{"formula": "hexagonal gallium mononitride", "case": "Co replacing Ga, charge state +2", "xc": "DFT (PBEsol)", "remark": "from a small supercell, whose images affect the defect strongly", "Co-N bond length (4 nearest N atoms) [Å]": 1.81, "Co–N stretching force constant for the 4 nearest N neighbors [eV/Å²]": 10.1}